{"formula": "Sc5BeAl4", "sg": "P4/mmm", "xc": "r2SCAN", "ε2 at 3 eV excluding the intraband (Drude) term": 14, "ε2 at 5 eV excluding the intraband (Drude) term": 6.4}